Computed values

Calculations on NaPb2CrCl8 (P2/m) with r2SCAN+U+rVV10 yield a me* (DOS) of 4.5 m0, an effective density of states at the conduction band edge at room temperature of 2.4e+20 cm^-3, a spacing of the two lowest conduction bands in the spin channel of the CBM of 0.03 eV, a hole effective mass mp* of 1.3 m0, a mdh* of 1.6 m0 and a NV (300 K) of 4.9e+19 cm^-3.

With r2SCAN+rVV10, we obtain for ZrSe2Cl12 (Fdd2) a me* (DOS) of 15 m0, an effective density of states at the conduction band edge at room temperature of 1.5e+21 cm^-3, an E_CB2 − E_CB1 of 0.00 eV, a hole effective mass mp* of 7.5 m0, a mdh* of 5.1 m0 and a NV (300 K) of 2.9e+20 cm^-3.

Calculations on Cs2Ag2ThSe4 (C2/m) with r2SCAN+rVV10 yield a me* (DOS) of 0.81 m0, an effective density of states at the conduction band edge at room temperature of 1.8e+19 cm^-3, an E_CB2 − E_CB1 of 0.52 eV, a hole effective mass mp* of 0.99 m0, a mdh* of 2.7 m0 and a NV (300 K) of 1.1e+20 cm^-3.

Calculations on Ba2Mg12Si7 (P-3) with r2SCAN yield a me* (DOS) of 1.4 m0, an effective density of states at the conduction band edge at room temperature of 4.1e+19 cm^-3, an E_CB2 − E_CB1 of 0.22 eV, a hole effective mass mp* of 0.68 m0, a mdh* of 0.89 m0 and a NV (300 K) of 2.1e+19 cm^-3.

Calculations on Cu3B7O13I boracite with r2SCAN yield a me* (DOS) of 23 m0, an effective density of states at the conduction band edge at room temperature of 2.8e+21 cm^-3, a spacing of the two lowest conduction bands in the spin channel of the CBM of 0.00 eV, a hole effective mass mp* of 1.5 m0, a mdh* of 5.1 m0 and a NV (300 K) of 2.9e+20 cm^-3.

Calculations on Ca2MnO3 (P-3m1) with r2SCAN+U yield a me* (DOS) of 1.6 m0, an effective density of states at the conduction band edge at room temperature of 5e+19 cm^-3, a spacing of the two lowest conduction bands in the spin channel of the CBM of 0.00 eV, a hole effective mass mp* of 13 m0, a mdh* of 17 m0 and a NV (300 K) of 1.7e+21 cm^-3.

Calculations on copper(II) diselenite (P2_1/c) with r2SCAN yield a me* (DOS) of 19 m0, an effective density of states at the conduction band edge at room temperature of 2.1e+21 cm^-3, a spacing of the two lowest conduction bands in the spin channel of the CBM of 0.00 eV, a hole effective mass mp* of 7.5 m0, a mdh* of 7.8 m0 and a NV (300 K) of 5.5e+20 cm^-3.

Calculations on β-silver orthovanadate with r2SCAN yield a me* (DOS) of 0.68 m0, an effective density of states at the conduction band edge at room temperature of 1.4e+19 cm^-3, an E_CB2 − E_CB1 of 1.51 eV, a hole effective mass mp* of 1.8 m0, a mdh* of 4.4 m0 and a NV (300 K) of 2.3e+20 cm^-3.

Calculations on RbLaVS4 (P-1) with r2SCAN+rVV10 yield a me* (DOS) of 3.7 m0, an effective density of states at the conduction band edge at room temperature of 1.8e+20 cm^-3, a spacing of the two lowest conduction bands in the spin channel of the CBM of 0.01 eV, an energy separation to the opposite-spin conduction band minimum of 0.61 eV, a hole effective mass mp* of 5.0 m0 and a mdh* of 4.4 m0.

Calculations on LiCdCl3 (P2_1/m) with r2SCAN+rVV10 yield a me* (DOS) of 0.45 m0, an effective density of states at the conduction band edge at room temperature of 7.7e+18 cm^-3, an E_CB2 − E_CB1 of 0.87 eV, a hole effective mass mp* of 3.5 m0, a mdh* of 7.9 m0 and a NV (300 K) of 5.5e+20 cm^-3.

Calculations on zinc selenate (Cmcm) with r2SCAN yield a me* (DOS) of 0.39 m0, an effective density of states at the conduction band edge at room temperature of 6.2e+18 cm^-3, an E_CB2 − E_CB1 of 1.87 eV, a hole effective mass mp* of 2.1 m0, a mdh* of 3.1 m0 and a NV (300 K) of 1.4e+20 cm^-3.

With r2SCAN+rVV10, we obtain for C12H8MoN2O4Zn (P2_1/m) a me* (DOS) of 6.6 m0, an effective density of states at the conduction band edge at room temperature of 4.2e+20 cm^-3, an E_CB2 − E_CB1 of 0.03 eV, a hole effective mass mp* of 2.1 m0, a mdh* of 2.3 m0 and a NV (300 K) of 8.8e+19 cm^-3.